Formula & Space group & System & Theory & Nitrogen-14 hyperfine interaction tensor eigenvalue closest to zero [MHz] & Nitrogen-14 hyperfine interaction tensor eigenvalue with the middle absolute value [MHz] & Largest-magnitude principal component of the nitrogen-14 hyperfine interaction [MHz] & Core-polarization contribution to the ¹⁴N isotropic hyperfine coupling constant [MHz] \\
\hline
w-AlN & - & complex of a Ca-for-Al substitution and an Y-for-Al substitution, charge +1, spin 1, about Cs symmetry, nucleus: N with 3 Al at 1.90 to 1.95 Å and 1 Ca at 2.21 Å, with the most spin, mean of 2 alike & DFT-HSE06 & -5.83 & -5.90 & 47.7 & -17.8 \\
wurtzite GaN & P6$_3$mc, no. 186 & complex of a Sc-for-Ga substitution and a Ga vacancy, charge -2, spin 1/2, about C1 symmetry, nucleus: N with 4 Ga at 1.95 to 1.96 Å, 2.97 Å from the atom with the most spin, the lower in isotropic coupling's size of 2 such & DFT-HSE06 & 2.67 & 2.68 & 8.94 & -1.97 \\
zinc-blende BN & - & N antisite on the B site, charge -1, spin 1/2, about Cs symmetry, nucleus: N with 4 B at 1.54 to 1.57 Å, 2.38 Å from the atom with the most spin, mean of 2 alike & DFT-HSE06 & 7.15 & 7.17 & 10.5 & -0.81 \\